We ran r2SCAN+rVV10 on Pb₃Sb₈S₁₅ [C2/c, no. 15] and found that its energy of the next band above the CBM at the same k-point, relative to the CBM is 0.32 eV, its smallest separation ΔE_min to the next band for near-edge hole states is 0.00 eV, its m_h* along the lightest direction is 0.99 mₑ, its maximum eigenvalue of the hole effective-mass tensor is 7.37 mₑ, its energy separation between the VBM and the opposite-spin valence band edge is 0.00 eV and its VB1–VB2 splitting at the VBM is 0.08 eV.

When calcium lead sulfide (Ca₃PbS₄) [I4/mmm, no. 139] is calculated with r2SCAN+rVV10, the energy of the next band above the CBM at the same k-point, relative to the CBM is 1.74 eV, the smallest separation ΔE_min to the next band for near-edge hole states is 1.64 eV, the m_h* along the lightest direction is 0.14 mₑ, the energy separation between the VBM and the opposite-spin valence band edge is 0.00 eV, the VB1–VB2 splitting at the VBM is 1.73 eV and the larger of the average electron and hole effective masses is 0.38 mₑ.

We ran DFT-r2SCAN on fluorite-type barium dibromide and found that its energy of the next band above the CBM at the same k-point, relative to the CBM is 0.37 eV, its smallest separation ΔE_min to the next band for near-edge hole states is 0.17 eV, its m_h* along the lightest direction is 1.06 mₑ, its maximum eigenvalue of the hole effective-mass tensor is 1.06 mₑ, its energy separation between the VBM and the opposite-spin valence band edge is 0.00 eV and its VB1–VB2 splitting at the VBM is 0.35 eV.

We ran DFT-r2SCAN on Na4PoO5 [P-1] and found that its energy of the next band above the CBM at the same k-point, relative to the CBM is 1.33 eV, its smallest separation ΔE_min to the next band for near-edge hole states is 0.00 eV, its m_h* along the lightest direction is 12.12 mₑ, its maximum eigenvalue of the hole effective-mass tensor is 32.17 mₑ, its energy separation between the VBM and the opposite-spin valence band edge is 0.00 eV and its VB1–VB2 splitting at the VBM is 0.08 eV.

When Li2GeS3 [Cmc21] is calculated with DFT-r2SCAN, the energy of the next band above the CBM at the same k-point, relative to the CBM is 0.41 eV, the smallest separation ΔE_min to the next band for near-edge hole states is 0.00 eV, the m_h* along the lightest direction is 0.56 mₑ, the maximum eigenvalue of the hole effective-mass tensor is 3.56 mₑ, the energy separation between the VBM and the opposite-spin valence band edge is 0.00 eV and the VB1–VB2 splitting at the VBM is 0.24 eV.

We ran DFT-r2SCAN on K₂SnSi₃O₉·H₂O [P2₁/c, no. 14] and found that its energy of the next band above the CBM at the same k-point, relative to the CBM is 1.04 eV, its smallest separation ΔE_min to the next band for near-edge hole states is 0.00 eV, its m_h* along the lightest direction is 7.40 mₑ, its maximum eigenvalue of the hole effective-mass tensor is 24.41 mₑ, its energy separation between the VBM and the opposite-spin valence band edge is 0.00 eV and its VB1–VB2 splitting at the VBM is 0.06 eV.

When Ra2PbTiO6 [P63/mmc] is calculated with DFT-r2SCAN, the energy of the next band above the CBM at the same k-point, relative to the CBM is 0.41 eV, the smallest separation ΔE_min to the next band for near-edge hole states is 0.00 eV, the m_h* along the lightest direction is 5.03 mₑ, the maximum eigenvalue of the hole effective-mass tensor is 22.72 mₑ, the energy separation between the VBM and the opposite-spin valence band edge is 0.00 eV and the VB1–VB2 splitting at the VBM is 0.03 eV.

When lead tin sulfide (PbSnS₂) [Pmc2₁, no. 26] is calculated with r2SCAN+rVV10, the energy of the next band above the CBM at the same k-point, relative to the CBM is 0.98 eV, the smallest separation ΔE_min to the next band for near-edge hole states is 0.19 eV, the m_h* along the lightest direction is 0.35 mₑ, the maximum eigenvalue of the hole effective-mass tensor is 1.30 mₑ, the energy separation between the VBM and the opposite-spin valence band edge is 0.00 eV and the VB1–VB2 splitting at the VBM is 0.52 eV.

When Tl2NiMnO6 [Ibca] is calculated with r2SCAN+U, the energy of the next band above the CBM at the same k-point, relative to the CBM is 0.01 eV, the smallest separation ΔE_min to the next band for near-edge hole states is 0.02 eV, the m_h* along the lightest direction is 2.20 mₑ, the maximum eigenvalue of the hole effective-mass tensor is 3.87 mₑ, the energy separation between the VBM and the opposite-spin valence band edge is 0.00 eV and the VB1–VB2 splitting at the VBM is 0.16 eV.

When calcium hafnium nitride (Ca₄HfN₄) [P1̄, no. 2] is calculated with DFT-r2SCAN, the energy of the next band above the CBM at the same k-point, relative to the CBM is 0.86 eV, the smallest separation ΔE_min to the next band for near-edge hole states is 0.07 eV, the m_h* along the lightest direction is 1.62 mₑ, the maximum eigenvalue of the hole effective-mass tensor is 9.03 mₑ, the energy separation between the VBM and the opposite-spin valence band edge is 0.00 eV and the VB1–VB2 splitting at the VBM is 0.26 eV.

We ran DFT-r2SCAN on K₂TiTeO₆ [Fm3̄m, no. 225] and found that its energy of the next band above the CBM at the same k-point, relative to the CBM is 0.93 eV, its smallest separation ΔE_min to the next band for near-edge hole states is 0.00 eV, its m_h* along the lightest direction is 1.86 mₑ, its maximum eigenvalue of the hole effective-mass tensor is 1.86 mₑ, its energy separation between the VBM and the opposite-spin valence band edge is 0.00 eV and its VB1–VB2 splitting at the VBM is 0.00 eV.

We ran DFT-r2SCAN on magnesium zinc sulfide (Mg₂ZnS₃) [Imm2, no. 44] and found that its energy of the next band above the CBM at the same k-point, relative to the CBM is 1.78 eV, its smallest separation ΔE_min to the next band for near-edge hole states is 0.00 eV, its m_h* along the lightest direction is 0.89 mₑ, its maximum eigenvalue of the hole effective-mass tensor is 1.88 mₑ, its energy separation between the VBM and the opposite-spin valence band edge is 0.00 eV and its VB1–VB2 splitting at the VBM is 0.01 eV.